Simulation summary

DFT-r2SCAN predicts that SrBe2(PO4)2 (P-3) has a crystal density of 3.17 g/cm³, a ΔE vs. competing phases of 11 meV per atom and a cohesive energy (E_coh) of 5.91 eV/atom. Experimentally, SrBe2(PO4)2 (strontiohurlbutite, P21/c) has a density of 3.244 g/cm³ (calculated from X-ray cell, X-ray diffraction).